DFT results

When HfNbRuZn in I4/mmm (under +2.25% shear between [001] and [110]) is calculated with PBEsol (remark: without LO-TO splitting), the highest zone-center phonon is 217 cm⁻¹.
When SnSi9 in Imm2 is calculated with PET-OMAD-S (machine-learned potential) (remark: without LO-TO splitting), the highest zone-center phonon is 492 cm⁻¹.
We ran MACE-MPA-0 (machine-learned potential) on Mg3AlGaSe6 in R3m (remark: without LO-TO splitting) and found that its highest zone-center phonon is 332 cm⁻¹.
We ran r2SCAN on Mg3Hg2Te5 in R3m (at 1 GPa) (remark: without LO-TO splitting) and found that its highest zone-center phonon is 279 cm⁻¹.
We ran EAM (force field) on CoNiAl5 in Cm (remark: without LO-TO splitting) and found that its highest zone-center phonon is 310 cm⁻¹.
We ran PET-MAD-S 1.6 (machine-learned potential) on Al4GeHfO10 in Amm2 (remark: without LO-TO splitting) and found that its highest zone-center phonon is 887 cm⁻¹.
When Nb6VAl in Pm-3 is calculated with PET-MAD-S 1.6 (machine-learned potential) (remark: without LO-TO splitting), the highest zone-center phonon is 266 cm⁻¹.
We ran MACE-MPA-0 (machine-learned potential) on LaAgZnIn in F-43m (remark: without LO-TO splitting) and found that its highest zone-center phonon is 130 cm⁻¹.
When CaRhGeSi2 in I4mm is calculated with HSEsol (remark: without LO-TO splitting), the highest zone-center phonon is 381 cm⁻¹.
When Ba2NbSnO6 in Fm-3m is calculated with HSE06 (remark: without LO-TO splitting), the highest zone-center phonon is 737 cm⁻¹.
We ran PBEsol on B2NP in P-4m2 (at 6 GPa) (remark: without LO-TO splitting) and found that its highest zone-center phonon is 933 cm⁻¹.
We ran PBEsol on InAl3AsSb3 in Amm2 (remark: without LO-TO splitting) and found that its highest zone-center phonon is 337 cm⁻¹.
When Sr2CuZn in R3m is calculated with HSE06+D3(BJ) (remark: without LO-TO splitting), the highest zone-center phonon is 172 cm⁻¹.
We ran PBEsol on PbSnSSe in R3m ([1-100] axis strained uniaxially by +0.8%) (remark: doubtful: the cells may differ in a second way, such as a distortion that only some of them made, so their differences needn't come from the stated change; without LO-TO splitting) and found that its highest zone-center phonon is 224 cm⁻¹.
We ran PET-OMAD-S+D3(BJ) (machine-learned potential) on ScAlWO6 in P312 (remark: without LO-TO splitting) and found that its highest zone-center phonon is 818 cm⁻¹.
When Pb3HgSn2S6 in C2/m is calculated with PBEsol (remark: without LO-TO splitting), the highest zone-center phonon is 270 cm⁻¹.